Simulation summary

dried non-crystalline SiO2 with strained, surface-exposed Si and free OH at an areal density of 1.4 nm⁻², surface Si atom (bonded to 3 O, and to C of the adsorbate; 1.4 Å below the adsorbate-free surface's top heavy atom) beside reacted GaMe3 (split into C2H6Ga (on O) and CH3 (on Si)), surface coverage 0.69 nm⁻² | r2SCAN+rVV10 (remark: one small patch, and a learned potential made the glass; the surface is metastable, as it has a lower form; other products may be lower) | smallest bonded Si–O distance: 1.62 Å | largest bonded Si–O distance: 1.65 Å | Si–C bond length to the adsorbate: 1.84 Å
the reaction cyclo[CH2CH2CHCHCH]* → CpH* + H* on Si-terminated tetragonal MoSi2(112) | harmonic transition-state theory on r2SCAN+rVV10//rev-vdW-DF2 (remark: the same calculation in rev-vdW-DF2 missed its lab check on barriers; the surface itself rearranges) | log10 of the forward rate coefficient in s⁻¹ at 200 °C: 4.8 | log10 of the forward rate coefficient in s⁻¹ at 300 °C: 6.5 | log10 of the forward rate coefficient in s⁻¹ at 400 °C: 7.7
gaseous MoF3⁺, triplet, cation of: molybdenum trifluoride | ωB97X-D3(BJ) | zero point energy (ZPE): 0.167 eV
O-loss channel forming InH⁻ in DEA to gaseous In(O)H | ωB97M-V//ωB97X-D3(BJ) (remark: not checked against measurements) | 0 K thermochemical threshold energy: 2.98 eV
F on O's site in amorphous In-Ga-Zn oxide (In:Ga:Zn = 4:2:3), at an O site originally bonded to Zn at 1.92 Å, Zn at 1.99 Å, Zn at 2.00 Å, In at 2.17 Å, Fermi level at the conduction band minimum, against ½F2 and ½O2 | DD-PBE0 (remark: a learned potential made the glass; not checked against measurements; one site in one model) | defect formation energy, q = +1: -0.66 eV
the gas-phase dissociation RhCl2Br → RhCl2 + Br | ωB97M-V//ωB97X-D3(BJ) (remark: not checked against measurements; a ground state's spin is unsure) | BDE at 0 K: 1.42 eV
Ru(0001), with a quarter layer of O in hcp hollows (2×2), band of the symmetric Ru-O stretch of O bonded to three Ru (mixed with the motion of the slab's own bonds; 4 modes per cell), 1.0 nm² cell | r2SCAN+rVV10 (remark: such values missed their lab check in r2SCAN+rVV10) | harmonic freq. (intensity-weighted avg.): 539 cm-1
hexagonal Ti5Si3 (P63/mcm), point defect Si_Ti, 6-fold m2m site | PBEsol + dilute-defect thermodynamics with r2SCAN vibrations (remark: not checked against measurements) | base-10 logarithm of the equilibrium number of defects per lattice site at 400 °C in the stoichiometric compound: -28.5 | base-10 logarithm of the equilibrium number of defects per lattice site at 400 °C in off-stoichiometric material with 0.2 at.% excess silicon: -15.6 | base-10 logarithm of the equilibrium number of defects per lattice site at 400 °C in off-stoichiometric material with 0.2 at.% excess titanium: -36.5
gaseous Ge(OH)2, name: dihydroxogermanium | ωB97M-V//ωB97X-D3(BJ) | O 2p character of the orbital vacated on vertical ionization: 38 % | Ge 4s character of the orbital vacated on vertical ionization: 33 % | Ge 4p character of the orbital vacated on vertical ionization: 23 % | rms radius of the orbital vacated by ionization without geometry relaxation: 1.7 Å
alpha-CaF2, point defect Al_Ca | HSE06 hybrid DFT (remark: the host's gap may be too narrow; this method missed its lab check) | (1+/1-) level relative to the valence band maximum: 7.95 eV | (1+/1-) level's depth below the conduction band minimum: 1.49 eV
Si–Si scission by 2 HF(aq) in Si(SiH3)F2-SiH3 (Si cluster model), associative route in 1 M pre-associated etchant with 3 extra explicit solvent waters | r2SCAN-D4/SMD//B3LYP-D4 (remark: this method missed its lab check) | free energy of the pre-reaction complex with respect to the isolated reactants at 25 °C: 21.0 kJ mol⁻¹ | Gibbs free energy change at 25 °C from the separated reactants to transition state 1 (Si-F bond-forming step): 24.0 kJ mol⁻¹ | free energy of the adduct intermediate relative to the isolated reactants at 25 °C: 22.3 kJ mol⁻¹ | Gibbs free energy of TS2 (Si–Si cleavage with 3 H transfers) relative to the separated reactants at 25 °C: 83.2 kJ mol⁻¹ | ΔG(separated reactants → product complex) at 25 °C: -113.0 kJ mol⁻¹
W/o-Hf0.5Zr0.5O2/W stack in short circuit ((001)-oriented Pca2_1 film, (110)-oriented metal), 8 cation layers thick, ordered alloy, bcc W strained to match the film, abrupt single-domain model, polarization referenced to cubic fluorite, top interface with all outermost cations replaced by Y and 1/2 O removed per outermost cation, polarization pointing toward that interface | LDA on r2SCAN+rVV10 geometries (remark: the same calculation in HSE06 missed its lab check) | φBn at the interface where P points from the electrode into the film: 1.14 eV | EC − EF at the interface that the polarisation points towards: 0.77 eV | p-type Schottky barrier with polarisation pointing away from the interface: 2.83 eV | hole Schottky barrier height with polarization pointing toward the interface: 3.20 eV
isolated neutral Cd–I atom pair, minimum-energy electronic state among those found | scalar-relativistic r2SCAN | HOMO energy at 0.35 Å: -6.08 eV | HOMO energy at 0.4 Å: -6.14 eV | HOMO energy at 0.45 Å: -5.60 eV | HOMO energy at 0.5 Å: -4.23 eV | HOMO energy at 0.6 Å: -4.54 eV | HOMO energy at 0.7 Å: -3.18 eV
freestanding (001)-oriented rutile TiO2 (P42/mnm) film 5 cation layers thick, clean slab | PBEsol on r2SCAN+rVV10 geometries (remark: not checked against measurements) | surface energy per unit area (mean of both faces): 1.72 J/m2 | size of the vacuum-level shift from one face to the other: 0.00 eV
adsorbate-free α-Al2O3(0001), etch step *Al + *OH + HCl(g) → *Al-Cl + H2O(g) (HCl turning OH into H2O; once the site has reacted with 1 HCl), A = 1.37 nm² per surface cell | r2SCAN+rVV10 | change in zero-point energy from the adsorbed state to the transition state: -0.03 eV | difference in zero-point vibrational energy between the transition state and the separated reactants: 0.03 eV | ΔZPE of adsorption before reaction: 0.06 eV | zero-point vibrational energy correction to the overall reaction energy, separated reactants to separated products: 0.01 eV
monoclinic HfO2 (P21/c), baddeleyite-type, a < b < c setting, β = 100°, uniaxial strain ⊥ (010), no lateral cell relaxation | r2SCAN meta-GGA (remark: on a k-mesh that may miss the band edges) | theoretical energy gap Eg at tensile strain ε = 0%: 4.55 eV | theoretical energy gap Eg at tensile strain ε = 1.2%: 4.54 eV | theoretical energy gap Eg at tensile strain ε = 3%: 4.52 eV | theoretical energy gap Eg at tensile strain ε = 6%: 4.51 eV | theoretical energy gap Eg at tensile strain ε = 7.5%: 4.50 eV | theoretical energy gap Eg at tensile strain ε = 8.5%: 4.55 eV
gaseous Ru(acac)2(CO), name: bis(acetylacetonato)(carbonyl)ruthenium | binary-encounter-Bethe (BEB) theory on Hartree-Fock orbitals with an ωB97M-V threshold (remark: not checked against measurements; Hartree-Fock's electronic state may differ from DFT's) | maximum total EI cross section: 35.0 Å² | electron ionization (EI) cross-section peak energy: 84 eV
AlO* dissociation to Al* and O* on the Mo(111) surface | optB88-vdW//rev-vdW-DF2 (remark: this method puts whole depositions too far uphill) | energy change of the surface reaction, each species adsorbed on its own: 0.08 eV
gaseous Ir(allyl)⁺, doublet, cation of: (allyl)iridium | ωB97X-D3(BJ) | net atomic charge of iridium in the Hirshfeld scheme: 0.61 e | allyl ligand charge (Hirshfeld): 0.40 e | integrated spin density on the Ir atom (Hirshfeld partitioning): 1.00 | Hirshfeld spin population on the allyl ligand: 0.01
the Σ3 (55-1)/(117)[1-10] asymmetric tilt grain boundary in CsCl-type RuAl | r2SCAN meta-GGA (remark: not checked against measurements) | grain boundary energy (γgb): 1.428 J/m2 | V_exc per unit area: 0.33 Å
a-InGaZnO4 (cooling rate 270 K/ps), Zn atom (bonded to 4 O at 1.92 to 2.07 Å), sample 8, generated by quenching, no defect introduced | r2SCAN meta-GGA (remark: such values missed their lab check; a learned potential made the glass; the sign means little, as η is near 1) | C_Q(⁶⁷Zn): 20.7 MHz | EFG asymmetry parameter η: 0.93
isolated neutral Tc–Bi atom pair, pair energy minus the sum of the isolated-atom energies, lowest state found | scalar-relativistic CCSD(T) (remark: not checked against measurements; lacks spin-orbit coupling, which matters here; less sure, as one determinant describes the pair poorly) | potential energy of interaction with the atoms 1.6 Å apart: 26.02 eV
clean TiN (100) facet, bis(ethylbenzene)molybdenum adsorbed on a full inhibitor layer of butanethiol (bound by BuSH → C4H9S* + ½ H2; 5.6 per nm²), slab cell with a surface area of 1.78 nm² | transition-state theory on r2SCAN+rVV10 (remark: not checked against measurements; a structure isn't fully relaxed; its electronic state is in doubt; the reference layer relaxed to a lower form; with estimated vibrations) | log10 k_des (k_des in s⁻¹) for desorption of the intact molecule at 150 °C: 12.7
β-Si3N4(0001) with a mixed termination of 6.0 NH2 nm⁻² and 6.0 NH nm⁻², etch step (*N)2(*NH)TiF + H2O(g) → (*N)2TiF(OH)···*NH2 (H2O adding across the Ti-N back bond (to *NH); Ti in place of the reacting Si atom), 1.50 nm² slab model | transition-state theory on r2SCAN+rVV10 (remark: this method missed its lab check on barriers) | decadic logarithm of the barrier-crossing frequency per vacant site in s⁻¹ from the gas at 1 Torr and 25 °C: 0.5 | decadic logarithm of the barrier-crossing frequency per vacant site in s⁻¹ from the gas at 1 Torr and 250 °C: 1.0 | decadic logarithm of the barrier-crossing frequency per vacant site in s⁻¹ from the gas at 1 Torr and 600 °C: 1.3 | common logarithm of the rate coefficient in s⁻¹ for crossing the barrier from the adsorbed state at 25 °C: 2.2 | common logarithm of the rate coefficient in s⁻¹ for crossing the barrier from the adsorbed state at 250 °C: 6.1 | common logarithm of the rate coefficient in s⁻¹ for crossing the barrier from the adsorbed state at 600 °C: 8.2
gas-phase reaction cyclo[C(CH2CH3)(SiCl3)CHCHCHCH] → EtCp + SiCl3 | ωB97M(2)//PBE0-D3(BJ) (remark: not checked against measurements) | enthalpy of reaction at 298 K: 312.2 kJ mol⁻¹
gas-phase dissociative ionization e⁻ + GaBr3(py) → GaBr3⁺ + pyridine + 2 e⁻, py: pyridine | ωB97M-V//ωB97X-D3(BJ) (remark: not checked against measurements) | 0 K thermochemical threshold energy: 11.78 eV
In-Ga-Zn oxide (amorphous, 5:1:6 metal atomic ratio), In atom (neighbours O at 2.14, 2.15, 2.16, 2.18, 2.20 and 2.33 Å; nearest metal Zn at 3.13 Å; 5.2 Å from the defect) at an O vacancy (charge +1; the missing O was bonded to 2 In and 2 Zn; nearest metals In at 2.0 Å, Zn at 2.0 Å, In at 2.5 Å, Zn at 2.7 Å and Zn at 3.1 Å) | LAK on r2SCAN geometries (remark: not checked against measurements; a learned potential made the glass; it may ionize in a larger cell; the isotropic part lacks core polarization; this form is never the stable one in HSE06) | ¹¹⁵In isotropic hyperfine coupling constant: 249 MHz | smallest-magnitude principal value of the ¹¹⁵In hyperfine tensor: 243 MHz | principal hyperfine parameter Aii of ¹¹⁵In (second largest in magnitude): 243 MHz | principal ¹¹⁵In hyperfine coupling constant of greatest magnitude: 261 MHz
gas-phase reaction WOCl3 → WOCl2 + Cl | r2SCAN-D4//PBE0-D3(BJ) (remark: a ground state's spin is unsure) | enthalpy of reaction at 298 K: 376.7 kJ mol⁻¹
a shorted capacitor of polar (Pca21) ZrO2 (001) between Ir(111) electrodes, 8 cation planes thick, fcc Ir strained to fit the film, abrupt single-domain model, polarization counted from cubic fluorite | LDA on r2SCAN+rVV10 geometries (remark: the same calculation in r2SCAN+rVV10 missed its lab check; the electrode is strained by up to 6.2%; includes any change in the interface's bonding) | electron barrier with polarization pointing away from the electrode minus that with it pointing toward the electrode: 0.27 eV
B4 ZnO, Sn_Zn-F_O pair, charge +1, atom: O with 3 Zn at 1.99 to 2.03 Å and 1 Sn at 2.09 Å, 2.1 Å from the defect | r2SCAN meta-GGA | net Bader charge on O in the ground state: -1.28 e | change in O Bader charge relative to the perfect crystal: -0.01 e
gaseous CrO2, name: chromium dioxide | ωB97X-D3(BJ) | zero point energy (ZPE): 0.148 eV
F/Si(100)-(2×1) (1 ML, one F per dimer atom), C atom (in C7H5CoO2; bonded to H, 2 C and Co; one of 5 alike) of reacted CoCp(CO)2 (inserted into a surface Si-Si bond), surface coverage 0.85 nm⁻² | r2SCAN+rVV10 (remark: other products may be lower) | carbon–hydrogen bond length: 1.08 Å | shortest C-C bond distance: 1.42 Å | maximum C–C bond length: 1.43 Å | carbon–cobalt bond length: 2.06 Å | height above the topmost non-hydrogen atom of the adsorbate-free surface: 2.0 Å